Fe2Si3 (No. 164)
functional: DFT-r2SCAN
electronic DOS in a window of about ±0.4 eV centered on the Fermi energy: 0.595 states/eV per atom

Sn3Si5 (No. 25), neutral silicon antisite on the tin site (SiSn) (site 1 of 3), supercell of 32 atoms, under silicon-rich conditions
functional: mBEEF
remark: doubtful: it includes the strain energy of another functional's geometry
energy of formation: 0.31 eV

Bi2S2Te (No. 166)
functional: optB86b-vdW
calculated band gap Eg: 1.26 eV

Y6PdCu5(010) surface (No. 65), film 21.8 angstroms in thickness
functional: HISS
electronic DOS in a window of about ±0.2 eV centered on the Fermi energy: 0.549 states/eV per atom

HfTiTa2Pt2S12 (No. 1)
functional: r²SCAN+D3(BJ)
electronic DOS in a window of about ±0.4 eV centered on the Fermi energy: 0.358 states/eV per atom
mixing enthalpy with respect to Cm HfTaPtS6 and Cm TiTaPtS6: -5.060 meV atom⁻¹

CsRbPdH2 (Cmcm)
functional: DFT (LDA)
average electron effective mass: 0.34 m_e

BaZnGe, (11-20) surface slab, thickness t ≈ 9 Å
functional: optB88-vdW
remark: doubtful: the gap is so narrow that the bands may be crossed or inverted
calculated smallest valence-to-conduction band gap at the same k-point: 0.046 eV

RbZnInAs2 (C2/m), (100) surface, 20.2 Å film
functional: DFT-HSE06
ionisation energy: 4.03 eV

AgGeSiP3 (No. 8)
functional: DFT-r2SCAN
unit-cell edge length a: 12.74 Å
lattice constant b: 3.753 Å
c lattice constant: 5.608 Å
mass density: 4.150 g/cm^3
⟨dNN⟩: 2.282 Å
β (conventional cell): 115.9 degrees

Pt2GeSi (No. 26), neutral silicon vacancy defect (VSi) (site 1 of 2), 32 atoms per supercell
functional: DFT-PBEsol
electronic DOS in a window of about ±0.4 eV centered on the Fermi energy: 0.255 states/eV per atom

Cd2ZnS2Te (No. 44)
functional: HSE12+SOC
calculated smallest valence-to-conduction band gap at the same k-point: 1.579 eV
reciprocal of the direction-averaged inverse hole effective mass: 0.319 m_e

SbFeO2F2 (No. 15), arsenic atom occupying an oxygen lattice site (AsO), 1-in-12 replacement
functional: DFT-r2SCAN
unit-cell edge length a: 12.30 Å
lattice constant b: 5.111 Å
c lattice constant: 5.551 Å
avg. dopant–NN distance (3 neighbors): 2.134 Å
relative change in mean atomic volume: 5.869 %